Simulation summary

A (100) slab of InSrP (P4/nmm, No. 129) (film 4.3 angstroms in thickness) was studied in r²SCAN, where its theoretical smallest valence-to-conduction band gap at the same k-point equals 0.404 eV.
Within GAM, a neutral Ga-on-Sb antisite in GaBAsSb (Pmm2) (32-atom cell, from the pure elements) (remark: doubtful: it includes the strain energy of another functional's geometry) is found to have a formation energy E$_{f}$ of -0.41 eV.
Within rVV10, a (11$\bar{2}$0) slab of SnLiS$_{2}$ (R$\bar{3}$m, No. 166) (film 9.4 angstroms in thickness) is found to have a near-Fermi-level density of states (DOS, window half-width ≈ 0.2 eV) of 0.176 states/eV per atom.
The (100) surface of Mg3Ir2Cu (Cmmm) (6.4 Å film) was studied in r²SCAN, where its surface energy γ equals 1.67 J/m².
Within r²SCAN, a neutral V$_{Si}$ center in Rh$_{6}$LaSi$_{3}$Sb (P$\bar{6}$m2, No. 187) (33-atom supercell, referenced to the pure elements) is found to have a formation energy E$_{f}$ of 3.26 eV.
Within HSE06, the (001) surface of RuAl12 (Im-3) (3.7 Å film) (remark: doubtful: it includes the strain energy of another functional's geometry) is found to have a surface energy γ of 1.22 J/m².
Al substituting for Ga in Ca2Pt2Ga (P-1) (1 in 6) was studied in BEEF-vdW, where its near-Fermi-level density of states (DOS, window half-width ≈ 0.4 eV) equals 0.363 states/eV per atom.
An In$_{Al}$ center (next to 12 Al) in Al$_{7}$Au (Fm$\bar{3}$m, No. 225) (substituted fraction x = 1/56) was studied in HSE06 (remark: doubtful), where its near-Fermi-level density of states (DOS, window half-width ≈ 0.4 eV) equals 0.313 states/eV per atom.
Within LDA, a (100) slab of GaAgMg$_{2}$S$_{4}$ (I$\bar{4}$2m, No. 121) (film 5.7 angstroms in thickness) is found to have an E$_{vac}$ − E$_{VBM}$ of 6.09 eV.
Within MACE-MPA-0 (machine-learned potential), Sc$_{2}$YLaO$_{6}$ (Pmn2$_{1}$, No. 31) (remark: without LO-TO splitting) is found to have a maximum zone-center phonon frequency (no LO-TO splitting) of 625 cm^-1.
Within PET-OMat-S (machine-learned potential), Hg$_{2}$SiS$_{4}$ (I$\bar{4}$2m, No. 121) is found to have a bulk modulus K of 31 GPa.
Within PBEsol, the (010) surface of Ag2CdGeSe3Te (Cm) (4.2 Å film) is found to have a surface energy γ of 0.43 J/m².
A sheet of Hf3V2S10 (C2/m) (1 layer) was studied in PBEsol+DMFT, where its largest long-lived d-shell local moment in the paramagnetic state equals 0.836 μB, its maximum equal-time d-shell moment equals 1.887 μB and its quasiparticle mass renormalisation equals 1.673.
Within r²SCAN, a neutral P$_{i}$ center in NiZrSi (Pnma, No. 62) (24 atoms per supercell) is found to have a greatest distance moved by any host atom of 0.913 angstrom.
Within r²SCAN, Sn$_{2}$Pt$_{3}$Pd$_{5}$Zr$_{8}$Ge$_{2}$Si$_{4}$ (Cm, No. 8) is found to have an electron effective mass of 0.73 m0.
A Cl$_{F}$ center in CsCl-type potassium fluoride (substituted fraction x = 1/16) was studied in HSE06, where its theoretical largest energy gap near the Fermi level equals 7.934 eV and its theoretical energy gap between occupied and unoccupied states equals 7.934 eV. Measurements on undoped KF (phase not stated) find a band gap of 10.8 eV (single crystal, direct).
Within HISS+SOC, a film, in (100) orientation, of NiPdCaP$_{2}$ (≈8-Å-thick layer) is found to have a near-Fermi-level density of states (DOS, window half-width ≈ 0.2 eV) of 0.277 states/eV per atom.
A neutral Co vacancy in IrCoCu2Al6 (P3m1) (40-atom cell, from the pure elements) was studied in PBEsol, where its formation energy E$_{f}$ equals 1.82 eV.
The (100) surface of SnAs (I4mm) (7.9 Å film) was studied in r²SCAN, where its near-Fermi-level density of states (DOS, window half-width ≈ 0.2 eV) equals 0.441 states/eV per atom.
Within r²SCAN, MoZr2N3 (P21/m) is found to have a bulk modulus K of 264 GPa.
Within LDA, a (110) slab of Pt$_{2}$La$_{3}$Si$_{4}$ (C2/m, No. 12) (film 7.8 angstroms in thickness) (remark: doubtful: it includes the strain energy of another functional's geometry) is found to have a surface energy γ of 1.44 J/m².
Within HSE06, SnSc$_{6}$MgN$_{8}$ (P$\bar{4}$2m, No. 111) is found to have a theoretical largest energy gap near the Fermi level of 3.075 eV and a theoretical energy gap between occupied and unoccupied states of 3.075 eV.
Hf3Sc3Ru4Ni2 (I4/mmm) was studied in PBEsol, where its formation energy from the elements equals -0.63 eV atom⁻¹.
Within r²SCAN, a film, in (110) orientation, of AlMoTi$_{2}$ (≈14-Å-thick layer) is found to have a near-Fermi-level density of states (DOS, window half-width ≈ 0.2 eV) of 0.872 states/eV per atom.